Calculated properties

crystal & space group & case & method & remark & result \\
\hline
WTiO$_{5}$ & Pmn2$_{1}$, orthorhombic & - & WC & doubtful: it includes the strain energy of another functional's geometry & ΔH$_{f}$ -2.62 eV per atom \\
MnPbCl$_{2}$I$_{2}$ & - & atomically thin sheet & revPBE & - & calculated band gap 2.01 eV \\
Cu2ZnGeSe4 & I-4 & -0.75% biaxial strain in the (001) plane & PET-OMat-S+D3(BJ) (machine-learned potential) & - & strain energy 0.557 meV atom⁻¹; average in-plane stress (tensile positive) -0.553 GPa \\
Sn2ZnO3 & Cmm2 & at 3 GPa & r2SCAN+D3(BJ) & - & lattice parameter along the a axis 5.324 angstrom; cell parameter along the b axis 15.98 angstrom; length of lattice vector c 4.390 angstrom; ρ$_{calc}$ 6.238 g/cm3; mean distance to the closest neighbouring atom 2.059 angstrom; minimum first-shell distance around Sn 2.183 angstrom \\
SnGe & P63mc & - & SevenNet-l3i5 (machine-learned potential) & - & V/N 29.1 A^3/atom \\
Hf$_{3}$ZrO$_{8}$ & Pmmm, orthorhombic & - & GGA-PBEsol & - & V/N 12.5 A^3/atom \\
Mo$_{2}$NbZrSi$_{4}$ & Pmmm, orthorhombic & - & GGA-PBEsol & - & ρ$_{calc}$ 6.643 g/cm3; mean distance to the closest neighbouring atom 2.565 angstrom; lattice parameter along the a axis 3.439 angstrom; cell parameter along the b axis 4.610 angstrom; length of lattice vector c 7.702 angstrom; average distance from the Mo site to its 12 nearest neighbors 2.819 angstrom \\
SnTiSr$_{2}$O$_{6}$ & P4/mmm, tetragonal & - & PBE0 & - & calculated E$_{g}$^dir 4.542 eV \\